When the reaction Mo(CO)6 → Mo(CO)5* + CO on amorphous SiO2 with 4.1 F per nm² (1.45 nm² cell, gas at 10 Pa) is calculated with transition-state theory on optB88-vdW//r²SCAN+rVV10 (remark: not checked against measurements; one patch of a glass that a learned potential made; the slab has a lower form), the log10 k_des (k_des in s⁻¹) for the gaseous product at 250 °C is 12.9.